Zr3S3SeTe2 in Cm, +3% biaxial strain in the (001) plane | rVV10 (remark: without LO-TO splitting) | highest zone-center phonon frequency 303 cm⁻¹
Cu2InBTe2Se2 in No. 1 | DFT (PBEsol) | formation energy -0.11 eV per atom
stannite Cu2HgSnS4, uniaxially strained by +1% along [110] | DFT (PBEsol) | lowest optical phonon at the zone centre (negative if imaginary) 44.60 cm⁻¹
magnesium beryllium mercury sulfide MgBeHg2S4 in No. 121 | PET-OMAD-S (machine-learned potential) | elastic constant C44 31.81 GPa | Poisson's ratio (Hill average) 0.345 | longitudinal speed of sound in a polycrystal 4.145 km/s | transverse speed of sound in a polycrystal 2.019 km/s | elastic Debye temperature 243.9 K